Computed values

Calculations on a Zn atom (bonded to 3 O at 1.85 to 2.01 Å) in amorphous phase of InGaZnO4 (270 K/ps quench) (quenched structure 1, no defects) with LAK on r2SCAN geometries (remark: such values missed their lab check; a learned potential made the glass) yield a C_Q(⁶⁷Zn) of 51.0 MHz.
Calculations on a Zn atom (bonded to 4 O at 1.90 to 2.27 Å) in amorphous In-Zn oxide (In:Zn = 1:1) (defect-free, quenched sample 1) with HSE06 on r2SCAN geometries (remark: such values missed their lab check; a learned potential made the glass) yield a C_Q(⁶⁷Zn) of 33.8 MHz.
With LAK on r2SCAN geometries, we obtain for a Zn atom (bonded to 5 O; to 4 O without the defect; 2.37 Å from the defect) at interstitial H (charge -1; as a hydroxyl; nearest metals Zn at 2.4 Å, Zn at 2.4 Å, In at 2.6 Å, Zn at 2.7 Å and Zn at 2.7 Å) in amorphous 1:3:6 indium-gallium-zinc oxide (remark: such values missed their lab check; a learned potential made the glass; metals trap two of the electrons, and in HSE06 such forms are almost never as stable as charge +1) a C_Q(⁶⁷Zn) of -13.0 MHz.
With r2SCAN, we obtain for a Zn atom (bonded to 5 O; to 4 O without the defect; 2.64 Å from the defect) at interstitial H (charge -1; as a hydroxyl; nearest metals In at 2.5 Å, Zn at 2.6 Å, In at 2.7 Å, In at 2.7 Å and In at 3.0 Å) in amorphous 4:1:1 indium-gallium-zinc oxide (remark: such values missed their lab check; a learned potential made the glass; it may ionize in a larger cell; metals trap two of the electrons, and in HSE06 such forms are almost never as stable as charge +1) a C_Q(⁶⁷Zn) of -23.7 MHz and a η (EFG) of 0.29.
With LAK on r2SCAN geometries, we obtain for a Zn atom (bonded to 5 O at 1.96 to 2.34 Å) in amorphous 4:2:3 indium-gallium-zinc oxide (quenched structure 2, no defects) (remark: such values missed their lab check; a learned potential made the glass) a C_Q(⁶⁷Zn) of -14.3 MHz.
Calculations on a Zn atom (bonded to 4 O; 3.95 Å from the defect) at interstitial H (charge -1; as a hydroxyl; nearest metals Ga at 2.4 Å, Zn at 2.5 Å, Zn at 2.5 Å, Zn at 2.6 Å and Zn at 3.0 Å) in amorphous gallium-zinc oxide (1:5 Ga:Zn) with r2SCAN (remark: such values missed their lab check; a learned potential made the glass; it may ionize in a larger cell; metals trap two of the electrons, and in HSE06 such forms are almost never as stable as charge +1; includes a lasting rearrangement of the glass) yield a C_Q(⁶⁷Zn) of -9.3 MHz and a η (EFG) of 0.37.
Calculations on a Zn atom (bonded to 4 O; 3.47 Å from the defect) at interstitial H (charge -1; as a hydroxyl; nearest metals Zn at 2.5 Å, Zn at 2.6 Å, In at 2.6 Å, In at 2.8 Å and Ga at 2.8 Å) in amorphous In-Ga-Zn oxide (In:Ga:Zn = 2:1:1) with r2SCAN (remark: such values missed their lab check; a learned potential made the glass; metals trap two of the electrons, and in HSE06 such forms are almost never as stable as charge +1; includes a lasting rearrangement of the glass; the sign means little, as η is near 1) yield a C_Q(⁶⁷Zn) of -27.2 MHz and a η (EFG) of 0.98.
Calculations on a Zn atom (bonded to 5 O; to 4 O without the defect; 3.49 Å from the defect) at an O vacancy holding two H (charge +2; as one H on metal and a hydroxyl; the missing O was bonded to 3 In; nearest metals In at 2.1 Å, In at 2.2 Å, In at 2.9 Å, Zn at 3.5 Å and In at 3.6 Å) in amorphous indium-zinc oxide (1:5 In:Zn) with LAK on r2SCAN geometries (remark: such values missed their lab check; a learned potential made the glass) yield a C_Q(⁶⁷Zn) of 27.9 MHz.
With LAK on r2SCAN geometries, we obtain for a Zn atom (bonded to 4 O; 3.41 Å from the defect) at an O vacancy holding two H (charge 0; as two H on metals; the missing O was bonded to 1 Ga and 3 Zn; nearest metals Zn at 1.6 Å, Ga at 1.9 Å, Zn at 1.9 Å, Zn at 3.0 Å and Zn at 3.2 Å) in amorphous gallium-zinc oxide (1:2 Ga:Zn) (remark: such values missed their lab check; a learned potential made the glass) a C_Q(⁶⁷Zn) of 33.1 MHz.
With r2SCAN, we obtain for a Zn atom (bonded to 4 O at 1.88 to 2.02 Å) in amorphous 3:1:2 indium-gallium-zinc oxide (quenched structure 5, no defects) (remark: such values missed their lab check; a learned potential made the glass; the sign means little, as η is near 1) a C_Q(⁶⁷Zn) of 15.9 MHz and a η (EFG) of 0.96.
With HSE06 on r2SCAN geometries, we obtain for a Zn atom (neighbours O at 1.90, 1.95, 2.03 and 2.13 Å; nearest metal Zn at 2.71 Å; 2.55 Å from the defect) at interstitial H (charge +1; as a hydroxyl; nearest metals Zn at 2.5 Å, Zn at 2.5 Å, Zn at 2.6 Å, Zn at 2.6 Å and Zn at 2.6 Å) in amorphous indium-zinc oxide (1:3 In:Zn) (remark: such values missed their lab check; a learned potential made the glass; includes a lasting rearrangement of the glass) a C_Q(⁶⁷Zn) of -28.1 MHz and a η (EFG) of 0.83.
Calculations on a Zn atom (bonded to 3 O at 1.92 to 2.08 Å) in amorphous 1:1:2 indium-gallium-zinc oxide (quenched structure 2, no defects) with r2SCAN (remark: such values missed their lab check; a learned potential made the glass) yield a C_Q(⁶⁷Zn) of 31.0 MHz and a η (EFG) of 0.87.
With LAK on r2SCAN geometries, we obtain for a Zn atom (neighbours O at 1.90, 1.91 and 2.17 Å; H at 1.70 Å; nearest metal In at 3.11 Å; 1.7 Å from the defect) at an O vacancy holding two H (charge +2; as one H on metal and a hydroxyl; the missing O was bonded to 1 In, 2 Ga and 1 Zn; nearest metals Zn at 1.8 Å, In at 2.0 Å, Ga at 2.4 Å, Ga at 2.8 Å and Ga at 3.2 Å) in amorphous In-Ga-Zn oxide (In:Ga:Zn = 1:2:1) (remark: such values missed their lab check; a learned potential made the glass; includes a lasting rearrangement of the glass) a C_Q(⁶⁷Zn) of -27.0 MHz and a η (EFG) of 0.76.
With r2SCAN, we obtain for a Zn atom (bonded to 4 O; 3.93 Å from the defect) at an O vacancy (charge 0; the missing O was bonded to 1 In, 1 Ga and 1 Zn; nearest metals Ga at 1.5 Å, Zn at 1.7 Å, In at 2.4 Å, Zn at 3.2 Å and In at 3.7 Å) in amorphous 5:1:6 indium-gallium-zinc oxide (remark: such values missed their lab check; a learned potential made the glass) a C_Q(⁶⁷Zn) of 34.5 MHz and a η (EFG) of 0.44.
Calculations on a Zn atom (bonded to 5 O; 3.46 Å from the defect) at interstitial H (charge -1; as H on metal; nearest metals In at 1.8 Å, In at 1.9 Å, Ga at 3.1 Å, Ga at 3.3 Å and In at 3.3 Å) in amorphous 10:1:1 indium-gallium-zinc oxide with r2SCAN (remark: such values missed their lab check; a learned potential made the glass; usually not the lowest form at this charge; includes a lasting rearrangement of the glass) yield a C_Q(⁶⁷Zn) of 13.9 MHz and a η (EFG) of 0.25.
With HSE06 on r2SCAN geometries, we obtain for a Zn atom (bonded to 4 O; 3.65 Å from the defect) at interstitial H (charge -1; as H on metal; nearest metals Zn at 1.7 Å, Zn at 1.7 Å, In at 2.8 Å, Ga at 3.0 Å and Zn at 3.4 Å) in amorphous 1:1:4 indium-gallium-zinc oxide (remark: such values missed their lab check; a learned potential made the glass; usually not the lowest form at this charge; the sign means little, as η is near 1) a C_Q(⁶⁷Zn) of -16.8 MHz.
With HSE06 on r2SCAN geometries, we obtain for a Zn atom (bonded to 4 O at 1.87 to 2.13 Å) in amorphous In-Ga-Zn oxide (In:Ga:Zn = 2:1:2) (defect-free, quenched sample 2) (remark: such values missed their lab check; a learned potential made the glass) a C_Q(⁶⁷Zn) of -31.6 MHz.
With r2SCAN, we obtain for a Zn atom (bonded to 3 O; to 4 O without the defect; 3.40 Å from the defect) at interstitial H (charge -1; as a hydroxyl; nearest metals In at 2.5 Å, In at 2.6 Å, In at 2.6 Å, In at 2.7 Å and Zn at 3.4 Å) in amorphous 5:1:3 indium-gallium-zinc oxide (remark: such values missed their lab check; a learned potential made the glass; it may ionize in a larger cell; metals trap two of the electrons, and in HSE06 such forms are almost never as stable as charge +1; includes a lasting rearrangement of the glass) a C_Q(⁶⁷Zn) of -16.1 MHz and a η (EFG) of 0.24.
With HSE06 on r2SCAN geometries, we obtain for a Zn atom (bonded to 5 O; 3.57 Å from the defect) at interstitial H (charge -1; as H on metal; nearest metals Ga at 1.6 Å, Ga at 2.5 Å, Ga at 2.8 Å, Ga at 3.0 Å and Ga at 3.3 Å) in amorphous gallium-zinc oxide (5:1 Ga:Zn) (remark: such values missed their lab check; a learned potential made the glass; usually not the lowest form at this charge) a C_Q(⁶⁷Zn) of -8.8 MHz.